Simulation summary

1. PdAgZn₁₄ in P4/mmm: r2SCAN absorption cross section per particle volume (C_abs/V) for a small sphere immersed in water, 400 to 700 nm 10 μm²/μm³, absorption cross section per particle volume (C_abs/V) for a small sphere immersed in water, 700 to 1350 nm 1.9 μm²/μm³
2. LaCu₂GaSn in P4/nmm: r2SCAN volume per atom 20 Å³/atom
3. IrNb₃Te₆ in P6₃22: r2SCAN interband imaginary permittivity ε″ at 3 eV 14, interband imaginary permittivity ε″ at 5 eV 11
4. Na₂YF₆ in P6̄2m: r2SCAN volume per atom 12 Å³/atom
5. LiMg2MnO4 in I-4m2: r2SCAN Curie temperature (Tc) 293 K, mean-field ordering temperature 587 K, Weiss temperature θ_W 587 K, spin-wave bandwidth 160 meV
6. CaAuBi in P63mc: r2SCAN+rVV10 interband imaginary permittivity ε″ at 0.5 eV 11, interband imaginary permittivity ε″ at 0.75 eV 12, interband imaginary permittivity ε″ at 1 eV 12, interband imaginary permittivity ε″ at 1.25 eV 13, interband imaginary permittivity ε″ at 1.5 eV 14, interband imaginary permittivity ε″ at 2 eV 22
7. Nb₂CrRh in P4/mmm: r2SCAN absorption cross section per particle volume (C_abs/V) for a small sphere immersed in water, 400 to 700 nm 9.6 μm²/μm³, absorption cross section per particle volume (C_abs/V) for a small sphere immersed in water, 700 to 1350 nm 3.1 μm²/μm³
8. Gd₄TiO₄Te₄ in C2/m: r2SCAN Ti magnetic moment -0.05 μ_B
9. ZrSi₂ (zirconium disilicide) in Fddd: r2SCAN interband imaginary permittivity ε″ at 3 eV 19, interband imaginary permittivity ε″ at 5 eV 14
10. Ti₂PdAl in P4/mmm: r2SCAN mean Bader atomic volume of titanium 11.8 Å³, mean Bader atomic volume of palladium 24.6 Å³, mean Bader atomic volume of aluminum 14.8 Å³
11. PbInIO₆ in P312: r2SCAN shifted to the HSE06 gap+SOC refractive index in the long-wavelength limit 2.04, high-frequency dielectric constant ε_∞ 4.18, n(589 nm) 2.12, birefringence Δn at long wavelengths 0.001, birefringence (λ = 589 nm) 0.012, reciprocal dispersive power 16
12. Lu₂Sc₃S₆ in C2/m: r2SCAN Fermi-level density of states 0.42 per eV per atom
13. LaPtCu in P63/mmc: r2SCAN calculated bandgap 0.0 eV
14. BaZn₃(BO₃)₂F₂ in P3̄: r2SCAN volume per atom 11 Å³/atom
15. Tl₅NpSe₄ in C2/m: r2SCAN+rVV10 net magnetization 0.4 μB/atom
16. EuInGe₂O₇ in C2: HSE06 calculated E_g^dir 3.57 eV
17. Sr₂Os₃B₅ in C2: r2SCAN mean Bader atomic volume of strontium 18.0 Å³, mean Bader atomic volume of osmium 20.2 Å³, mean Bader atomic volume of boron 9.9 Å³
18. YPd7Te2 in I4/mmm: r2SCAN shortest Pd–Te distance 2.68 Å, Pd–Pd nearest-neighbor distance 2.90 Å, shortest Y–Pd distance 2.90 Å
19. HfMoSn₄ in I4/mcm: r2SCAN 5p-projected electron count per Sn site in the occupied bands 2.6, tin 5p band centre (filled states only, Fermi level at zero) -3.08 eV
20. LaYAuZn in P4mm: r2SCAN DOS(E_F) (with SOC) 0.60 per eV per atom
21. RbPSeS₂ in Immm: r2SCAN+SOC SOC-induced valence-band spin splitting 0.00 meV, valence-band linear Rashba/Dresselhaus spin-splitting coefficient 0.00 eV Å, spin splitting of the conduction band 0.00 meV, spin-splitting coefficient α_CB 0.00 eV Å
22. NbVSe₄ in P2/m: r2SCAN+rVV10 EFG V_zz (Nb) -7.28 ×10²¹ V/m², Nb-site field-gradient asymmetry parameter 0.04, magnitude of C_Q(Nb) 56.3 MHz, position of the highest-frequency peak in the niobium NQR spectrum 9.39 MHz, EFG V_zz (V) -4.98 ×10²¹ V/m², V-site field-gradient asymmetry parameter 0.03
23. Ba3Ir4Ge16 in I4/mmm: r2SCAN Ge–Ge nearest-neighbor distance 2.49 Å, shortest Ir–Ge distance 2.49 Å, shortest Ba–Ge distance 3.49 Å
24. C20H19N in P-1: r2SCAN+rVV10 conduction-band effective mass at 5° from [011̄] 2.0 mₑ, effective electron mass at 23° to the a direction 7.6 mₑ